Computed values

crystal & symmetry & case & functional & remark & result \\
\hline
Sn$_2$AuCu$_4$Ag & Pmm2, orthorhombic & - & r2SCAN & - & electronic density of states near the Fermi level (within about 0.2 eV) 0.254 states/eV per atom \\
MoTa$_4$Nb & C2/m, monoclinic & - & r2SCAN & - & crystallographic density D$_x$ 14.34 g/cm3; avg. NN distance r$_{NN}$ 2.783 Å; a 9.848 Å; b lattice parameter 4.615 Å; cell parameter along the c axis 5.704 Å; ∠(a, c) of the conventional cell 125.4 deg \\
ZnHg$_2$PbTe$_4$ & I$\bar{4}$, tetragonal & - & vdW-DF-C09 & - & formation enthalpy -0.1 eV/atom \\
Ti2SnPtS8 & P2/m & -1% biaxial strain in the (001) plane & HSE06+D3(BJ) & - & theoretical smallest valence-to-conduction band gap at the same k-point 1.358 eV \\
Cu$_3$AgCo & R3m, rhombohedral & -3% biaxial strain in the (0001) plane & MACE-MPA-0 (machine-learned potential) & - & mean atomic volume 13 A^3/atom \\
nickel germanide & F$\bar{4}$3m, cubic & - & PBEsol & - & formation enthalpy 0.3 eV/atom \\
Pb2Cd3S3Se2 & R3m & - & HSE06 & - & theoretical smallest valence-to-conduction band gap at the same k-point 1.811 eV \\
In$_2$La$_6$C & Fm$\bar{3}$m, cubic & at 6 GPa & MACE-MPA-0 (machine-learned potential) & - & mean atomic volume 26 A^3/atom \\
TaTl$_2$Cl$_2$Br$_4$ & C2/m, monoclinic & - & PBEsol & doubtful: a missing or small moment may come from starting with too little spin, or none & electronic density of states near the Fermi level (within about 0.2 eV) 0.864 states/eV per atom \\
ZnNaCs$_2$F$_6$ & Fm$\bar{3}$m, cubic & +0.5% biaxial strain in the (111) plane & r²SCAN+SOC & doubtful: the average over energy may be far from the value at the Fermi level itself, and can even change the other way & electronic density of states near the Fermi level (within about 0.2 eV) 0.921 states/eV per atom \\
Bi$_2$ScLi$_3$ & P$\bar{3}$m1, trigonal & - & PBEsol & - & mean atomic volume 20 A^3/atom \\
Ag2ZnSiSSe3 & Cm & - & LDA & doubtful: it includes the strain energy of another functional's geometry & formation enthalpy -0.3 eV/atom \\
VGe2 & P6222 & - & PBEsol & - & mean atomic volume 14 A^3/atom \\
MnPt$_2$Fe & Pmmm, orthorhombic & - & HISS & not the ground state; doubtful: the cell isn't fully relaxed & electronic density of states near the Fermi level (within about 0.2 eV) 0.210 states/eV per atom; spin polarization near the Fermi level -20.50 %; maximum local spin moment 4.429 Bohr magnetons \\
Ru$_2$LuLaO$_6$ & R3, rhombohedral & - & r2SCAN & - & electronic density of states near the Fermi level (within about 0.2 eV) 0.432 states/eV per atom; spin polarization near the Fermi level -99.91 %; maximum local spin moment 0.795 Bohr magnetons \\
RuF2Cl2 & Cmmm & on the lattice of RuF2Br2 & LDA & - & total magnetic moment per atom 0.4 μB/atom \\